formula; space group; case; functional; result
rhombohedral KScO2; R-3m; Fe_{Sc}; r²SCAN with HSE06 band edges; "zero phonon line (hole capture at charge -1) 3.52 eV; relaxation energy (hole capture at charge -1) 1.01 eV; mean phonon energy (hole capture at charge -1) 59 meV; lower bound on the Huang Rhys factor (hole capture at charge -1) 17.1; classical barrier to nonradiative capture (hole capture at charge -1) 1.56 eV; emission peak if radiative (hole capture at charge -1) 2.51 eV"
trigonal BaLaIr; P-3m1; -; r²SCAN+rVV10; "layer thickness between outermost nuclei 7.85 Å; layer strain when freed 0.3 %; layer spacing in the crystal 12.49 Å; shortest contact between layers 4.59 Å"
orthorhombic TaNiTe2; Pmna; -; r²SCAN+rVV10; "exfoliation energy 24.4 meV/Å²; exfoliation energy 75 meV/atom; layer states at Fermi level 0.57 per eV per atom; layer work function 4.41 eV; layer thickness between outermost nuclei 4.65 Å"
orthorhombic SrTeO4; Pbcn; H_{i}, under the most favorable growth conditions for the defect; r²SCAN with HSE06 band edges; formation energy with Fermi level in mid gap 0.06 eV
Sr2MgMoO6; I4/m; Mn on Mg's site; r²SCAN with HSE06 band edges; emission width at 300 K (electron capture at charge +3) 0.48 eV
Na2SiO2(OH)2·4H2O; P-1; H vacancy, site 2i at 0.28 0.92 0.44, in the growth that favours it most; r²SCAN+rVV10 with HSE06 band edges; formation energy with Fermi level in mid gap 0.95 eV
CdI2-type VI2(01-13); P-3m1; top layer I, then V; r²SCAN+U+rVV10; moment within spheres of topmost atoms (V) 2.67 μB
hexagonal Au2InGa2(10-11); P6_3/mmc; top layer Ga, then InGa; DFT-r2SCAN; outer atoms move out from slab middle (Ga) -0.25 Å
TiTe1.476Se0.524; P-3m1; random alloy; r²SCAN+rVV10; formation energy -0.95 eV per atom
orthorhombic CaO3; Aea2; v_{Ca}^0, μ_Ca at the Ca-rich limit; DFT-r2SCAN; "unrelaxed formation energy 9.15 eV; change of net moment 2 μB"
Cu2ZnSi0.125Sn0.875S4; Pmn2_1; random solid solution; DFT-HSE06; "computed band gap with spin-orbit coupling 1.35 eV; computed gap bowing 0.55 eV"
olivine MnPO4; -; v_{Mn}^0, μ_Mn at the Mn-rich limit; r²SCAN+U; change of net moment 3 μB